Computed values

As measured, PrNi5 (P6/mmm) has a band gap of 0 eV (hexagonal, a metal, no gap). DFT-r2SCAN predicts that PrNi5 (P6/mmm) (remark: 4f levels left out) has a calculated band-gap energy of 0.00 eV.
DFT-r2SCAN predicts that NbGeSb (#129) has a solar absorptance of a flat surface of 51 %, a plasmonic quality factor −ε_1/ε_2 at 532 nm of 0.00, an optical reflectivity at a wavelength of 532 nm of 51 %, a daylight transmittance at a film thickness of 10 nm of 18 % and a difference in reflectivity between polarization directions at a wavelength of 532 nm of 4 points.
phonons alone in r2SCAN, at 300 K predicts that LaThB4C4 (P4/m) has an electron MFP at 300 K from r²SCAN of 7.6 nm.
r2SCAN+rVV10 predicts that thorium diarsenide (ThAs2) (#139) has a magnetic moment of 0.00 μB per atom.
r2SCAN, from the optical spectrum predicts that Ca2PtGe3 (#191) has a Drude plasma energy ħω_p of 3.32 eV.
an optimally tuned hybrid with spin-orbit coupling gives rhombohedral cesium lead fluoride a calculated band-gap energy of 5.29 eV.
DFT-r2SCAN gives YNiSn (#189) a solar absorptance of a flat surface of 46 %, a plasmonic quality factor −ε_1/ε_2 at 633 nm of 0.10, an optical reflectivity at a wavelength of 633 nm of 57 %, a daylight transmittance at a film thickness of 10 nm of 29 %, a difference in reflectivity between polarization directions at a wavelength of 633 nm of 2 points and a ⟨ε_2^inter⟩ (λ = 800–2500 nm) of 25.6.
DFT-r2SCAN gives Li4Zn(CN2)C (#187) a mass per unit volume of 2.49 g/cm^3, an energy above the convex hull of competing phases of 166 meV per atom, a cohesive energy of 3.95 eV/atom and a N(E_F) of 0.01 per eV per atom.
DFT-r2SCAN predicts that ScMoB3 (#63) has a formation energy per atom of -0.76 eV/atom.
DFT-r2SCAN predicts that LiNiZnGe (#216) has an electrical resistivity due to phonon scattering at 300 K in the direction of highest conductivity, calculated with r²SCAN of 9.98 μΩ-cm, a ρ_max/ρ_min over crystal directions in r2SCAN of 1, a phonon contribution to the resistivity at 77 K (Ziman formula, r2SCAN meta-GGA) of 1.70 μΩ-cm, a temperature coefficient of the phonon-limited resistivity at 300 K in r2SCAN of 0.36 % per K, a r2SCAN Drude scattering time τ at 300 K of 10.8 fs and a plasma energy ħω_p (r2SCAN) of 6.72 eV.
r2SCAN, of the electrons alone, at long wavelengths gives Na2SrSnS4 (Fmm2) a refractive index anisotropy (Δn) of 0.008 and a refractive index of 2.158.
DFT-r2SCAN gives Au3VTe4 (#215) a formation energy per atom of -0.20 eV/atom.
r2SCAN+rVV10 predicts that Al(SCN)S (#2) has a formation energy per atom of -0.49 eV/atom.
DFT-PBEsol gives K2PoF6 (#162) (window: 120 400) a phonon frequency ω of the strongest Raman-active mode with 120 < ω < 400 cm⁻¹ of 191 cm^-1, a Raman efficiency of the most intense line between 120 and 400 cm⁻¹ of 51.8 10⁻⁹ per cm and steradian, a total Raman scattering efficiency in the 120–400 cm⁻¹ range (excluding LO modes) of 65.4 10⁻⁹ per cm and steradian, an integrated intensity of the strongest Raman peak between 120 and 400 cm⁻¹ relative to the whole spectrum of 31 % and a frequency of the highest optical mode at q = 0 neglecting LO–TO splitting of 502 cm^-1.
r2SCAN+rVV10 predicts that Zr2CoIrBi2 (#122) has a mass per unit volume of 11.30 g/cm^3, an energy above the convex hull of competing phases of 16 meV per atom and a cohesive energy of 5.53 eV/atom.
DFT-r2SCAN predicts that Zr8Ti2Sb7 (#58) has a formation energy per atom of -0.78 eV/atom.
DFT-r2SCAN gives Sr2Cu2Cl (#187) a magnetic moment of 0.00 μB per atom.
DFT-r2SCAN predicts that CaScMg6B4 (P3m1) (wavelength: 700, thickness: 10) has a minimum plasma energy over polarizations of 3.01 eV, an intermediate-to-maximum principal plasma frequency ratio of 1, an optical reflectivity at a wavelength of 700 nm of 82 %, a plasmonic quality factor −ε_1/ε_2 at 700 nm of 1.32, a L* colour parameter of 90 and a redness (a*) of 2.
DFT-r2SCAN gives K3Nb3O6(BO3)2 (#157) (remark: without LO-TO splitting) an ω_max(Γ) of 1325 cm^-1.
DFT-r2SCAN predicts that TaNb4Te4 (#2) has a mass per unit volume of 8.52 g/cm^3, an energy above the convex hull of competing phases of 9 meV per atom, a cohesive energy of 5.20 eV/atom and a N(E_F) of 0.37 per eV per atom.
DFT-r2SCAN predicts that Tl2Ti4O9 (C2/m) has an average electron effective mass of 2.90 m_0.
In the lab, AgBiS2 (cubic distorted rocksalt, Fm-3m) shows an optical gap of 0.9 eV (bulk). DFT-HSE06 predicts that silver bismuth sulfide (AgBiS2) (#166) has a calculated band-gap energy of 1.08 eV.
r2SCAN+rVV10 predicts that RbK2OI (#123) has a V/N of 30.6 Å³ per atom.
DFT-r2SCAN predicts that Pd6Tl2B (Fm-3m) has a minimum plasma frequency over all directions of 4.16 eV, a largest principal plasma frequency of 4.16 eV, an rms Fermi velocity of 5.14 10⁵ m/s, a resistivity–MFP product of 15.8 10⁻¹⁶ Ω m², a resistivity × electron MFP, best axis of 15.8 10⁻¹⁶ Ω m² and a worst-axis ρλ product of 15.8 10⁻¹⁶ Ω m².
r2SCAN, of the electrons alone gives YZnAsO (P4/nmm) a refractive index anisotropy (Δn) of 0.430 and a refractive index of 2.972.
DFT-PBEsol gives SrIn2 (P63/mmc) an intrinsic resistivity at 300 K of 31.8 μΩ-cm.
anisotropic Eliashberg theory in PBEsol gives CeRuSn (C2/m) a superconducting transition temperature from anisotropic Eliashberg theory of 0.0 K.
r2SCAN+rVV10 predicts that Cs2AuN3 (#123) has a mass per unit volume of 5.17 g/cm^3 and a cohesive energy of 3.54 eV/atom.
Boltzmann equation in r2SCAN+rVV10 gives Ba6(Te2O6)(TeO3)2Br4 (#12) (temperature: 300) an average κ_lat (r2SCAN+vdW, 300 K) of 0.98 W m⁻¹ K⁻¹, a r2SCAN BTE phonon thermal conductivity κ_ph in the direction of poorest heat conduction at 300 K of 0.55 W m⁻¹ K⁻¹, a κ_ph anisotropy ratio (max/min, 300 K, r2SCAN-BTE) of 2.34, a mean fractional phonon linewidth at T = 300 K from r²SCAN Boltzmann transport calculations of 3.9 % and a wave-like tunneling fraction of the lattice thermal conductivity at 300 K from the Boltzmann transport equation with r2SCAN of 23 %.
r2SCAN+rVV10 predicts that KSrCu2P2 (#164) has a minimum plasma energy over polarizations of 0.09 eV, a solar absorptance of a flat surface of 58 %, a plasmonic quality factor −ε_1/ε_2 at 633 nm of 0.00 and an optical reflectivity at a wavelength of 633 nm of 27 %.
Experiment gives PbSnF4 (P4/nmm) a density of 6.57 g/cm³ (tetragonal, X-ray density). r2SCAN+rVV10 predicts that alpha-PbSnF4 (P4/nmm) has a mass per unit volume of 7.12 g/cm^3, an energy above the convex hull of competing phases of -6 meV per atom and a cohesive energy of 4.21 eV/atom.
r2SCAN+rVV10 gives KZnScSe3 (#63) a min. optical phonon freq. of 50 cm^-1, an ω_max(Γ) with LO–TO splitting of 289 cm^-1, a total bandwidth of hyperbolic dispersion of 146 cm^-1 and a lowest polar phonon frequency of 91 cm^-1.